First-principles data

ordered Hf$_{0.5}$Zr$_{0.5}$O$_2$ (space group Pc), H at an interstitial site paired with a substitutional La impurity at the Hf site, polar orthorhombic phase, Hf and Zr in alternate (001) planes, charge -1, spin 1/2, about C1 symmetry, nucleus: H with 1 O at 1.02 Å, 1 Hf at 2.42 Å and 1 La at 2.46 Å, part of the defect, 2.63 Å from the atom with the most spin by DD-PBE0 on HSE06 geometries (remark: this charge is never the stable one) => ¹H isotropic hyperfine coupling constant 25.7 MHz, electron–nuclear dipolar coupling A$_{dip}$ of ¹H (A∥ = A$_{iso}$ + 2A_dip) 19.0 MHz, atomic spin population (Voronoi partitioning) 0.238 electrons
θ-Al$_2$O$_3$, H at an interstitial site paired with a vacant Al site, charge -1, spin 1/2, on the Al site with 4 O at a mean 1.77 Å, about Cs symmetry, nucleus: H with 1 O at 0.97 Å, part of the defect, 6.23 Å from the atom with the most spin by HSE06 hybrid DFT => ¹H isotropic hyperfine coupling constant 0.00 MHz, electron–nuclear dipolar coupling A$_{dip}$ of ¹H (A∥ = A$_{iso}$ + 2A_dip) 0.29 MHz, atomic spin population (Voronoi partitioning) 0.000 electrons
4H-SiC, H at an interstitial site paired with a substitutional Ga impurity at the Si site, 4H polytype, charge -1, spin 1/2, on the quasi-cubic site of Si, about Cs symmetry, nucleus: H with 3 Si at 1.95 to 2.00 Å and 3 C at 2.07 to 2.11 Å, part of the defect and with the most spin by r2SCAN on HSE06 geometries (remark: this charge is never the stable one) => ¹H isotropic hyperfine coupling constant 1053 MHz, electron–nuclear dipolar coupling A$_{dip}$ of ¹H (A∥ = A$_{iso}$ + 2A_dip) 0.81 MHz, atomic spin population (Voronoi partitioning) 0.470 electrons
monoclinic Ga$_2$O$_3$, H at an interstitial site paired with a substitutional Zn impurity at the Ga site, charge +1, spin 1/2, on the Ga site with 4 O at a mean 1.84 Å, about C1 symmetry, nucleus: H with 1 O at 1.02 Å, part of the defect, 3.27 Å from the atom with the most spin by r2SCAN on HSE06 geometries => ¹H isotropic hyperfine coupling constant 0.01 MHz, electron–nuclear dipolar coupling A$_{dip}$ of ¹H (A∥ = A$_{iso}$ + 2A_dip) 1.57 MHz, atomic spin population (Voronoi partitioning) 0.000 electrons
HfSiO$_4$ (space group I4$_1$/amd), H at an interstitial site paired with a substitutional B impurity at the Si site, charge +1, spin 1/2, about C1 symmetry, nucleus: H with 1 O at 0.98 Å and 1 Hf at 2.55 Å, part of the defect, 2.71 Å from the atom with the most spin by HSE06 hybrid DFT => ¹H isotropic hyperfine coupling constant 0.22 MHz, electron–nuclear dipolar coupling A$_{dip}$ of ¹H (A∥ = A$_{iso}$ + 2A_dip) 3.19 MHz, atomic spin population (Voronoi partitioning) -0.001 electrons
diamond-cubic Ge (space group Fd$\bar{3}$m), H at an interstitial site paired with a single vacancy, at the measured lattice, charge 0, spin 1/2, about Cs symmetry, nucleus: H with 1 Ge at 1.54 Å, part of the defect, 2.75 Å from the atom with the most spin by r2SCAN on HSE06 geometries (remark: probably depends on the cell's size; sensitive to the k-mesh; rough, as it's sensitive to the k-mesh) => ¹H isotropic hyperfine coupling constant -0.75 MHz, electron–nuclear dipolar coupling A$_{dip}$ of ¹H (A∥ = A$_{iso}$ + 2A_dip) 2.10 MHz
diamond (C), H at an interstitial site paired with a S substitutional, charge 0, spin 1/2, about Cs symmetry, nucleus: H with 1 S at 1.28 Å, part of the defect, 1.28 Å from the atom with the most spin by PBEsol on HSE06 geometries => ¹H isotropic hyperfine coupling constant -3.12 MHz, electron–nuclear dipolar coupling A$_{dip}$ of ¹H (A∥ = A$_{iso}$ + 2A_dip) 4.42 MHz, atomic spin population (Voronoi partitioning) 0.016 electrons
zinc-blende GaAs (space group F-43m), Se on As's site next to interstitial H, charge +1, spin 1/2, about C3v symmetry, nucleus: H with 1 Ga at 1.69 Å and 1 Se at 1.76 Å, part of the defect, 1.76 Å from the atom with the most spin by r2SCAN on HSE06 geometries (remark: this charge is never the stable one) => ¹H isotropic hyperfine coupling constant 224 MHz, electron–nuclear dipolar coupling A$_{dip}$ of ¹H (A∥ = A$_{iso}$ + 2A_dip) 14.9 MHz, atomic spin population (Voronoi partitioning) 0.217 electrons
m-ZrO$_2$, H at an interstitial site paired with a substitutional La impurity at the Zr site, charge -1, spin 1/2, about C1 symmetry, nucleus: H with 1 O at 0.98 Å and 2 Zr at 2.37 to 2.49 Å, part of the defect, 2.37 Å from the atom with the most spin by DD-PBE0 on HSE06 geometries (remark: this charge is never the stable one) => ¹H isotropic hyperfine coupling constant 22.3 MHz, electron–nuclear dipolar coupling A$_{dip}$ of ¹H (A∥ = A$_{iso}$ + 2A_dip) 2.54 MHz, atomic spin population (Voronoi partitioning) 0.018 electrons
monoclinic HfO$_2$ (space group P2$_1$/c), H at an interstitial site paired with a substitutional Sr impurity at the Hf site, charge 0, spin 1/2, about C1 symmetry, nucleus: H with 1 O at 0.97 Å, 1 Hf at 2.36 Å and 1 Sr at 2.75 Å, part of the defect, 3.88 Å from the atom with the most spin by HSE06 hybrid DFT (remark: this charge is never the stable one) => ¹H isotropic hyperfine coupling constant -0.01 MHz, electron–nuclear dipolar coupling A$_{dip}$ of ¹H (A∥ = A$_{iso}$ + 2A_dip) 0.99 MHz, atomic spin population (Voronoi partitioning) 0.000 electrons
ZrSiO4 (space group I41/amd), La on Zr's site next to interstitial H, charge +2, spin 1, about C1 symmetry, nucleus: H with 1 O at 0.99 Å and 1 La at 2.67 Å, part of the defect, 6.53 Å from the atom with the most spin by HSE06 hybrid DFT (remark: the defect's images may have set the spin's place) => ¹H isotropic hyperfine coupling constant -0.02 MHz, electron–nuclear dipolar coupling A$_{dip}$ of ¹H (A∥ = A$_{iso}$ + 2A_dip) 0.20 MHz, atomic spin population (Voronoi partitioning) 0.000 electrons
w-AlN, H at an interstitial site paired with a substitutional Ti impurity at the Al site, charge -1, spin 1/2, about Cs symmetry, nucleus: H with 1 Ti at 1.73 Å and 2 Al at 1.79 Å, part of the defect, 1.73 Å from the atom with the most spin by HSE06 hybrid DFT => ¹H isotropic hyperfine coupling constant -22.6 MHz, electron–nuclear dipolar coupling A$_{dip}$ of ¹H (A∥ = A$_{iso}$ + 2A_dip) 12.5 MHz, atomic spin population (Voronoi partitioning) 0.039 electrons, N$_s$↑ − N$_s$↓ in the atom's PAW sphere -0.006 electrons, net p-electron spin within the atom's projector augmented-wave sphere 0.001 electrons
cubic Y$_2$O$_3$ (space group Ia$\bar{3}$), H at an interstitial site paired with a substitutional Zr impurity at the Y site, charge -1, spin 1/2, on the Y site with 6 O at a mean 2.28 Å, about C1 symmetry, nucleus: H with 4 Y at 2.28 to 2.35 Å and 5 O at 2.53 to 2.60 Å, part of the defect, 4.43 Å from the atom with the most spin by r2SCAN on HSE06 geometries => ¹H isotropic hyperfine coupling constant -0.02 MHz, electron–nuclear dipolar coupling A$_{dip}$ of ¹H (A∥ = A$_{iso}$ + 2A_dip) 0.53 MHz, atomic spin population (Voronoi partitioning) 0.000 electrons